Simulation summary

When Cu2 adsorbed on the α-cristobalite SiO2(101) surface with 4.9 Si-H groups per nm² (lowest heaped or upright form) is calculated with r2SCAN+rVV10, the shortest Cu-Cu distance within the cluster is 2.19 Å, the shortest distance to a surface O atom is 2.05 Å, the net Bader charge on the cluster is 0.02 e, the net Hirshfeld spin moment on the cluster is 0.0 μB and the adhesion energy against the free cluster frozen in this shape (positive if bound) is 0.84 eV.
When a 5-atom Cu cluster on TiN(111), with a full layer of O in the places of the next N, and H on one O in three (lowest heaped or upright form) is calculated with r2SCAN+rVV10 (remark: an idealized termination), the shortest Cu-Cu distance within the cluster is 2.27 Å, the shortest distance to a surface O atom is 1.87 Å, the net Bader charge on the cluster is 0.69 e, the net Hirshfeld spin moment on the cluster is 0.0 μB and the adhesion energy against the free cluster frozen in this shape (positive if bound) is 3.64 eV.
When a 2-atom Cu cluster on monolayer h-BN (lowest heaped or upright form) is calculated with r2SCAN+rVV10, the shortest Cu-Cu distance within the cluster is 2.19 Å, the shortest distance to a surface N atom is 2.02 Å, the net Bader charge on the cluster is 0.00 e, the net Hirshfeld spin moment on the cluster is 0.0 μB and the adhesion energy against the free cluster frozen in this shape (positive if bound) is 1.05 eV.
We ran r2SCAN+rVV10 on adsorbed Cu cluster of size n = 5 on Si(110) whose top Si atoms each carry one H (lowest heaped or upright form) and found that its shortest Cu-Cu distance within the cluster is 2.29 Å, its shortest distance to a surface H atom is 1.63 Å, its net Hirshfeld spin moment on the cluster is 0.5 μB and its adhesion energy against the free cluster frozen in this shape (positive if bound) is 2.79 eV.